Simulation summary

formula, space group, case, theory, remark, result
scandium(III) sulfide, Pnma, -, DFT-r2SCAN, -, one-dimensional rms displacement of Sc atoms at 0 K 0.049 angstrom; one-dimensional rms displacement of S atoms at 0 K 0.053 angstrom
Lu3AlO6 (lutetium aluminum oxide), R-3, p-type conduction, r²SCAN + spin-orbit coupling, "The holes are so heavy that they may hop rather than move in bands, which the calculation assumes", thermopower S with 1e+18 carriers/cm³ at 900 K 850 μV K⁻¹; thermopower S with 1e+19 carriers/cm³ at 900 K 651 μV K⁻¹; thermopower S with 1e+20 carriers/cm³ at 900 K 453 μV K⁻¹; thermopower S with 1e+21 carriers/cm³ at 900 K 255 μV K⁻¹
YAl7N8 (yttrium aluminum nitride), Cm, at a temperature of 600 K, DFT-r2SCAN, -, phonon frequency below which 50% of the heat is carried 112 cm⁻¹; phonon frequency below which 90% of the heat is carried 414 cm⁻¹
La2SiO4Se, Pbcm, p-type conduction, r²SCAN + spin-orbit coupling, -, thermopower S with 1e+18 carriers/cm³ at 900 K 738 μV K⁻¹; thermopower S with 1e+19 carriers/cm³ at 900 K 539 μV K⁻¹; thermopower S with 1e+20 carriers/cm³ at 900 K 341 μV K⁻¹; thermopower S with 1e+21 carriers/cm³ at 900 K 138 μV K⁻¹
Al2TeS2, I41md, -, DFT-HSE06, -, electronic dielectric constant 5.14; index of refraction 2.27; birefringence 0.048; reflectance R (hν < E_g) 0.151; high-frequency polarizability α_∞ 17.4 Å³ per formula unit
copper(II) hydrogen selenite, P21/c, -, r²SCAN+rVV10, -, specific heat at constant volume at 298 K 0.561 J/g·K
BiFe2ScO6, R3, at 600 K, r²SCAN+U, -, phonon thermal conductivity along the a axis 2.5 W/m-K; phonon thermal conductivity along b 2.5 W/m-K; lattice thermal conductivity along [001] 2.2 W/m-K
CaSi2B2O8, P-1, -, DFT-r2SCAN, -, electron Fröhlich coupling constant 3.29; polaronic binding energy of a conduction electron 289 meV; conduction-band polaron mass 2.0 m0; hole Fröhlich parameter α_h 6.46; ⟨ħω_LO⟩ 83 meV